formula, space group, case, functional, substitution energy [eV]
In2HgTe2, P-1, "Pb substituting for In (next to 2 Hg and 4 Te), 1 in 12", PET-OMat-S (machine-learned potential), 0.01